Calculated properties

Crystal; Method; Remark; Harmonic specific heat at 100 K [J/(g K)]; Harmonic specific heat at 150 K [J/(g K)]; Harmonic specific heat at 200 K [J/(g K)]; Harmonic specific heat at 250 K [J/(g K)]; Harmonic specific heat at room temperature [J/(g K)]; Harmonic specific heat at 400 K [J/(g K)]
amorphous 67.7SiO2·26.5TiO2·5.8Al2O3; r2SCAN+rVV10; a learned potential made the glass; 0.264; 0.412; 0.534; 0.636; 0.719; 0.844
amorphous 74.3HfO2·14.3Ta2O5·11.4ZrO2; r2SCAN+rVV10; a learned potential made the glass; 0.120; 0.179; 0.225; 0.260; 0.286; 0.319